When the 197Au Mössbauer spectrum of KNa3Au2Sb2 (space group Pm) is calculated with r²SCAN+rVV10, the quadrupole splitting (Au) is -4.67 mm/s, the field gradient Vzz (Au) is -42.4 ×10²¹ V/m² and the field gradient's asymmetry (Au) is 0.49.
We ran r²SCAN on iridium-193 Mössbauer spectra of Dy7 Ir2 Te2 (space group Imm2, #44) and found that its quadrupole splitting (Ir) is 4.17 mm/s, its field gradient Vzz (Ir) is 26.1 ×10²¹ V/m² and its field gradient's asymmetry (Ir) is 0.48.
We ran r²SCAN on gold-197 Mössbauer spectra of Al1 Au2 Hf2 In1 Pd2 (space group P-4m2, #115) and found that its quadrupole splitting (Au) is 0.47 mm/s, its field gradient Vzz (Au) is 4.30 ×10²¹ V/m² and its field gradient's asymmetry (Au) is 0.50.
We ran r²SCAN+rVV10 on gold-197 Mössbauer spectra of Au1 Bi2 Cs3 K2 (space group R-3m, #166) and found that its quadrupole splitting (Au) is -4.88 mm/s, its field gradient Vzz (Au) is -46.0 ×10²¹ V/m² and its field gradient's asymmetry (Au) is 0.00.
When the 197Au Mössbauer spectrum of ScMg2Au (space group Cmcm) is calculated with r²SCAN, the quadrupole splitting (Au) is 1.49 mm/s, the field gradient Vzz (Au) is 14.0 ×10²¹ V/m² and the field gradient's asymmetry (Au) is 0.09.
We ran r²SCAN on gold-197 Mössbauer spectra of Au2 Ca8 Ni1 (space group C2/m, #12) and found that its quadrupole splitting (Au) is 1.29 mm/s, its field gradient Vzz (Au) is 12.2 ×10²¹ V/m² and its field gradient's asymmetry (Au) is 0.15.
We ran r²SCAN on iridium-193 Mössbauer spectra of In1 Ir1 Ti1 (space group C2/m, #12) and found that its quadrupole splitting (Ir) is -4.75 mm/s, its field gradient Vzz (Ir) is -30.6 ×10²¹ V/m² and its field gradient's asymmetry (Ir) is 0.18.
When iridium-193 Mössbauer spectra of Ir1 Nb2 Ti1 (space group Ama2, #40) is calculated with r²SCAN, the quadrupole splitting (Ir) is 0.52 mm/s, the field gradient Vzz (Ir) is 3.39 ×10²¹ V/m² and the field gradient's asymmetry (Ir) is 0.04.
When iridium-193 Mössbauer spectra of Ce1 H6 Ir1 (space group R-3m, #166) is calculated with r²SCAN, the quadrupole splitting (Ir) is -0.60 mm/s, the field gradient Vzz (Ir) is -3.89 ×10²¹ V/m² and the field gradient's asymmetry (Ir) is 0.00.
When gold-197 Mössbauer spectra of Au1 La4 Li1 O8 (space group Cmmm, #65) is calculated with r²SCAN, the quadrupole splitting (Au) is 2.51 mm/s, the field gradient Vzz (Au) is 23.7 ×10²¹ V/m² and the field gradient's asymmetry (Au) is 0.00.
When gold-197 Mössbauer spectra of Al1 Au1 Cu6 (space group P-6m2, #187) is calculated with r²SCAN, the quadrupole splitting (Au) is 0.20 mm/s, the field gradient Vzz (Au) is 1.90 ×10²¹ V/m² and the field gradient's asymmetry (Au) is 0.00.
We ran r²SCAN on gold-197 Mössbauer spectra of Au2 Cu3 Pd4 (space group C2/m, #12) and found that its quadrupole splitting (Au) is -0.65 mm/s, its field gradient Vzz (Au) is -5.44 ×10²¹ V/m² and its field gradient's asymmetry (Au) is 0.91.